Simulation summary

r2SCAN ΔSCF predicts that carbon at the oxygen position next to magnesium at the hafnium position (CO–MgHf) in monoclinic hafnium oxide (charge +2, on the O site with 3 Hf at 2.04 to 2.14 Å, atom: C with 2 O at 1.31 to 1.34 Å, 1 Mg at 2.34 Å and 2 Hf at 2.41 to 2.61 Å, part of the defect) (remark: such values missed their lab check; less sure, as charge may have moved towards the hole) has a C 1s XPS chemical shift vs. interstitial C (q = +4) of -3.47 eV and a core-hole screening contribution to the C 1s binding-energy shift with respect to the carbon interstitial with charge +4 of -0.46 eV.
RPBE + a Boltzmann size-effect model predicts that Ni5Ga3 (Cmmm) (orientation-averaged, single crystal, fully diffuse surfaces, a < b) (remark: not checked against measurements; its bulk resistivity comes from a calculation that missed its lab check) has a resistivity at 295 K for a film thickness of 5 nm of 29.8 μΩ cm, a resistivity at 295 K for a film thickness of 10 nm of 23.2 μΩ cm, a resistivity at 295 K for a film thickness of 20 nm of 19.7 μΩ cm and a resistivity at 295 K for a film thickness of 50 nm of 17.6 μΩ cm.
RPBE//rev-vdW-DF2 predicts that HN(CH3)2* on Al-terminated RuAl(100) (remark: the same calculation in rev-vdW-DF2 missed its lab check) has an adsorption energy E_ads (negative = bound) of -0.47 eV and a ΔE_f (vs. CH4(g), NH3(g), H2(g)) of 1.72 eV.
r²SCAN predicts that the Ta(110)/Cu(111) bcc/fcc interface (written bottom/top, 10:14 surface unit cells matched, mismatch strain up to 1.6%, each crystal twisted by 9° from the previous one (close-packed rows)) (remark: an idealized interface) has a vertical distance between the facing atomic planes of Ta below and Cu above of 2.32 Å and a smallest nearest-neighbour Ta–Cu separation between the lower tantalum and upper copper crystals of 2.53 Å.
r2SCAN+rVV10//rev-vdW-DF2 gives the surface reaction CH2CHCH_ads → CHCHCH_ads + H_ads on CoAl(110), Al/Co termination (remark: the same calculation in rev-vdW-DF2 missed its lab check; the slab's lower magnetic state isn't used) an activation energy from the adsorbed reactant of 0.32 eV.
rev-vdW-DF2 predicts that the reaction Ni(tmeda)(C2H5)Cl* + H* → Ni(tmeda)Cl* + C2H6* on Al/Ni-terminated NiAl(110) (tmeda: tetramethylethylenediamine) (remark: this method puts whole depositions too far uphill) has a reaction energy with each species adsorbed separately of -1.47 eV.
HSE06-D3(BJ)//r2SCAN+rVV10 predicts that the etch step (*O)3GeF + HF(g) + H2O(g) → (*O)2GeF2 + *OH + H2O(g) (HF breaking the Ge-O back bond, with H2O as the proton's relay; Ge in place of the reacting Si atom) on (101) surface of α-cristobalite SiO2 with a single-silanol density of 4.9 nm⁻² (A_cell = 1.63 nm²) (remark: r2SCAN+rVV10 missed its lab check on barriers; a barrierless path may exist; a higher saddle may lie on the way; a lower path may exist; the saddle covers only a later part of the step; the saddle covers only part of the step) has a transition-state energy relative to the adsorbed products of 0.16 eV.
B2GP-PLYP-D3(BJ)//ωB97X-D3(BJ) predicts that the gas-phase dissociative ionization e⁻ + WCl2(OH) → WCl2 + OH⁺ + 2 e⁻ (remark: not checked against measurements; a ground state's spin is unsure) has a thermodynamic threshold energy at 0 K of 17.84 eV.
HSE predicts that Sn on Ba's site in tetragonal BaTiO3 (P4mm) (remark: the perfect host is probably unstable at 0 K; the host's gap is unsure) has a (2+/+) double donor level above the valence band of 1.41 eV, a (2+/+) double donor level below the conduction band of 1.96 eV, a (+/0) donor level above the valence band of 1.72 eV and a (+/0) donor level below the conduction band of 1.65 eV.
r2SCAN-D4/SMD//B3LYP-D4 gives the solution-phase Si-Si bond oxidation of SiH2(SiH3)-SiH3 (Si cluster model, oxidizer: Cl2, solvent: water) (etchant conc. 1 M, single-step oxidation, 3 added explicit H₂O) (remark: this method missed its lab check) a Gibbs free energy of the reactant complex relative to the separated reactants at 25 °C of 27.5 kJ mol⁻¹, a Gibbs energy of the transition state relative to the separated reactants (Si-O forms, Si-Cl forms, Si-Si breaks, Cl-Cl breaks and 2 H transfers, 25 °C) of 78.8 kJ/mol and a free energy of the product complex with respect to the isolated reactants at 25 °C of -337.7 kJ mol⁻¹.
harmonic transition-state theory on optB88-vdW//rev-vdW-DF2 gives CH3CH* → CH2CH* + H* on Ni(111) (remark: the same calculation in rev-vdW-DF2 missed its lab check on barriers) a log10(k_f/s⁻¹) at 200 °C of 7.2, a log10(k_f/s⁻¹) at 300 °C of 8.2, a log10(k_f/s⁻¹) at 400 °C of 8.9 and a log10 of the reverse rate constant in s⁻¹ at 300 °C, per site at unit coverages of 7.7.
r2SCAN+rVV10 predicts that the reaction HBpin → B(pin)* + H* (HBpin = pinacolborane) on Mo(110) (clean surface) (in-plane cell area 1.12 nm²) has an atoms-in-molecules (AIM) charge of the reacting Mo atom at the transition state of 0.19 e, an atoms-in-molecules (AIM) charge of the reacting B atom at the transition state of 1.24 e and an atoms-in-molecules (AIM) charge of the reacting H atom at the transition state of -0.36 e.
HSE predicts that a silicon interstitial (Si_i) in 4H-silicon carbide (P63mc) (4H polytype, charge -1, spin 1/2, about C1 symmetry, nucleus: Si with 4 C at 1.82 to 1.91 Å and 1 Si at 2.48 Å, 2.48 Å from the atom with the most spin) (remark: this charge is never the stable one; the isotropic part lacks core polarization) has a ²⁹Si principal hyperfine coupling constant (smallest in magnitude) of -20.4 MHz, a median-magnitude eigenvalue of A(²⁹Si) of -20.7 MHz and a largest-magnitude principal value of the ²⁹Si hyperfine tensor of -21.3 MHz.
r2SCAN with semicore states predicts that an O atom (bonded to 1 In, 2 Ga and 1 Zn at 1.90 to 2.27 Å) in amorphous InGaZnO_x (In/Ga/Zn molar ratio 5/1/3) (non-defective cell, melt-quench realization 2) (remark: such values missed their lab check; a learned potential made the glass) has a ¹⁷O quadrupolar coupling constant C_Q of 3.07 MHz.
r2SCAN+rVV10 gives Mo(NMe2)4 adsorbed on amorphous Si3N4 with 4.3 NH2 and 4.3 NH per nm² (undissociated, 0.86 molecules/nm²) (remark: partly dissociated, with a bond stretched by over 18%; one small patch, and a learned potential made the glass; the surface is metastable, as it has a lower form; a bond of the surface opens) an adsorption-induced deformation energy of the surface of 2.72 eV, an E_def(adsorbate) of 1.76 eV, an E_int between the deformed adsorbate and surface of -5.75 eV and a non-local van der Waals contribution to the adsorption energy of -0.84 eV.
HSE06 on r2SCAN geometries gives a Ga atom (with a share of the trapped electrons; neighbours O at 1.85, 1.91 and 1.93 Å; nearest metal In at 2.60 Å; 2.54 Å from the defect) at interstitial H (charge -1; as a hydroxyl; nearest metals Ga at 2.5 Å, In at 2.6 Å, In at 2.8 Å, In at 2.8 Å and In at 3.1 Å) in amorphous InGaZnO4 with a low mass density of 5.24 g cm⁻³ (remark: such values missed their lab check; a learned potential made the glass; metals trap two of the electrons, and in HSE06 such forms are almost never as stable as charge +1) a C_Q(⁷¹Ga) of -27.8 MHz and an EFG asymmetry parameter η of 0.47.
r²SCAN gives O vacancy with added H near the amorphous HfO2/amorphous InGaZnO4 interface (distance from interface 1 into the amorphous InGaZnO4: 1.0 Å) (remark: one site in one model; one charge is only metastable; the glass itself may hold the carrier; the passivant doesn't stay bonded at the defect; includes a wider rearrangement of the stack; its depth differs with its charge; the same calculation in HSE06 missed its lab check) an E_t − E_v (+3/+1), a-InGaZnO4 of 2.31 eV.
LAK + Boltzmann transport with a constant relaxation time gives LiMg2Ga (Fm-3m) (DFT-r2SCAN optimised crystal structure) (remark: the same calculation in r2SCAN missed its lab check on Hall coefficients for a constant mean free path) a normal Hall coefficient at 295 K (low field, negative for n-type conduction) of 5.79 ×10⁻¹⁰ m³/C.
r2SCAN+rVV10 predicts that Ru(EtCp)2 adsorbed on Si0.5Ge0.5(100)-(2×1), with one Cl on each dimer atom (undissociated, 0.82 molecules/nm²) (remark: the gap nearly closes, so it's sensitive to the cell and method; one random arrangement of the alloy) has a Q_Bader(adsorbate), net of 0.06 e and a vacuum-level change caused by the adsorbate of -0.26 eV.
harmonic transition-state theory on r2SCAN+rVV10//rev-vdW-DF2 predicts that the reaction SiHF3* → SiF3* + H* on Si-terminated CoSi2(111) (remark: the same calculation in rev-vdW-DF2 missed its lab check on barriers; DFT didn't follow the whole path) has a log10(k_f/s⁻¹) at 200 °C of 8.2, a log10(k_f/s⁻¹) at 300 °C of 8.8, a log10(k_f/s⁻¹) at 400 °C of 9.3, a log10 of the reverse rate constant in s⁻¹ at 300 °C, per site at unit coverages of -1.3 and a log10 of the reactive uptake coefficient per gas-surface collision at T = 300 °C of -4.6.
transition-state theory on r2SCAN+rVV10 predicts that one HCl molecule in a-SiOCN containing 11 at.% H (Si40O40N18C10H14 cell) (at one cell's bottleneck, in a ring of 9 Si, 2 C, 4 N and 3 O atoms, centred 1.8 Å from the nearest atom of the undisturbed glass, closest contact H to H 1.91 Å) (remark: not checked against measurements; the glass is a bond-switching model; for the intact gas, which may also react with the glass; uncertain by an order of magnitude or more; a real film may be far more permeable) has a decadic logarithm of the gas permeability coefficient in mol·m⁻¹·s⁻¹·Pa⁻¹ for that cell at infinite dilution and 200 °C of -27.4 and a decadic logarithm of the gas permeability coefficient in mol·m⁻¹·s⁻¹·Pa⁻¹ for that cell at infinite dilution and 400 °C of -23.8.
PBE0-D3(BJ)//ωB97X-D3(BJ) predicts that the gas-phase ion-pair formation e⁻ + c-C4H2F6 → C4HF6⁺ (SMILES FC1(F)[CH]C(F)(F)C1(F)F) (rearranged) + H⁻ + e⁻ (parent molecule: 1,1,2,2,3,3-hexafluorocyclobutane) (remark: not checked against measurements) has a thermodynamic threshold energy at 0 K of 12.09 eV.
r2SCAN+rVV10 predicts that tetrakis(dimethylamido)molybdenum adsorbed on a full inhibitor layer of aniline (bound by aniline + OH* → C6H6N* + H2O; 4.5 per nm²) on amorphous Al2O3 with 7.2 OH per nm² (1.11 nm² cell) (remark: not checked against measurements; one patch of a glass that a learned potential made; the slab has a lower form) has a molecular adsorption energy, E(surface + molecule) − E(surface) − E(molecule) of -0.67 eV.
r2SCAN + harmonic transition-state theory predicts that an ordinary bond between two As atoms in the near-interface region of Al2O3 on (001)-oriented, As-terminated In0.5Ga0.5As (1.2 Å into the In0.5Ga0.5As from interface 1, the upper As-terminated (001) face of In0.5Ga0.5As against Al2O3, total charge +1, reaction: among the atoms of As-H-As, a step that breaks As-As and As-H and forms As-As, O-H and Al-O) (remark: one path at one site in one model; a more direct path may be much lower; more than one step, with one saddle converged; only H's modes are counted; no tunnelling; not checked against measurements) has a KIE (k_H/k_D) of the forward reaction at 125 °C of 2.3 and a KIE (k_H/k_D) of the forward reaction at 400 °C of 1.8.
LDA gives polar orthorhombic (Pca21) Hf0.5Zr0.5O2 with Ce on 9.38% of the cation sites (zero stress, single Zr15Hf14Ce3O64 SQS, homogeneous polarization switching via the tetragonal phase) (remark: not checked against measurements) an energy barrier for polarization reversal of 36.6 meV per formula unit, an energy difference between the reversed and initial states at fixed dopant positions of 3.1 meV per formula unit and a P_sp (half the switching charge along c) of 51.9 μC/cm².
PBEsol ΔSCF on r2SCAN+rVV10 geometries predicts that an N atom (bonded to 3 H, and to Mg of the surface) of intact adsorbed NH3 on bare MgO(100) (coverage 0.71 per nm²) (remark: not checked against measurements) has a N 1s XPS peak shift in binding energy, referenced to N with 3 bonded H neighbours in NH3 vapour of -0.30 eV.
B3LYP-D4/C-PCM with no outer waters predicts that [NbOCl2(OH)(H2O)2] dissolved in water (six-coordinate, distorted octahedral, singlet spin state) has a Nb–Cl bond distance of 2.419 Å, a bond length R(Nb–O_oxo) of 1.718 Å, a r(Nb-OH) of 1.904 Å, a shortest Nb–OH2 bond length of 2.267 Å and a longest Nb–water bond distance of 2.427 Å.
r2SCAN+rVV10 predicts that the reaction Si-O + H2O → Si-OH + H-O of one molecule with one Si-O bond in hydrogen-free a-SiOC containing 9 at.% carbon (Si42C10O64 cell) (in the final state of the reaction at Si in 4-fold O coordination, cleaving a typical 1.61 Å bond to O that linked 2 Si at an angle of 129°) (remark: the glass is a bond-switching model; the attacked bond doesn't fully break) has a distance of the departing oxygen atom from the attacked silicon atom of 2.04 Å, a Si(attacked)–O(molecule) distance of 1.64 Å, an O(molecule)–H(transferred) distance of 3.32 Å and a distance between the leaving O and the transferred H of 0.99 Å.
transition-state theory on rev-vdW-DF2//r2SCAN+rVV10 predicts that the reaction Ru(EtCp)(dmpd) → C14H19Ru* + H* (by C-H scission; Ru(EtCp)(dmpd) = (2,4-dimethylpentadienyl)(ethylcyclopentadienyl)ruthenium) at a full inhibitor layer of 3-hexyne (bound by hexyne → C6H9* + ½ H2; 3.2 per nm²) on Ru(0001) (clean surface) (surface cell area 1.57 nm², p = 10 Pa) (remark: not checked against measurements; with estimated vibrations) has an Arrhenius activation energy E_a with the adsorbed state as initial state, T = 250 °C of 2.17 eV, a log10 of the rate constant from the adsorbed state in s⁻¹ at 250 °C of -6.9 and a log10 of the reaction probability per surface collision at 250 °C of -21.0.
LDA predicts that wurtzite-type GaN with Sc substituting 16.7% of the cations in c-axis-oriented columns (σ = 0, Ga40Sc8N48 cell, uniform +P → layered hexagonal → −P switching) has a P_sp (half the switching charge along c) of 127.8 μC/cm².
BEEF-vdW on rescaled rev-vdW-DF2 geometries gives one Pt-for-Si substitution 5.6 Å deep in ZrSi2(021) with Si termination (axes c < a < b) (remark: the same calculation in rev-vdW-DF2 missed its lab check on pure metals) a substitutional formation energy E_form (Pt supplied by solid platinum, Si removed to solid silicon) of 0.44 eV.
scalar-relativistic r2SCAN predicts that the isolated neutral Zr–Sb diatomic system (lowest-lying electronic state obtained) has a highest occupied molecular orbital energy at a separation of 2.4 Å of -4.46 eV.